| crystal | space group | functional | energy relative to the P-6m2 ordering with 0% unlike pairs [meV per atom] |
|---|---|---|---|
| 2H-WSSe | P63mc, hexagonal | PBE+D3(BJ) | -6.392 |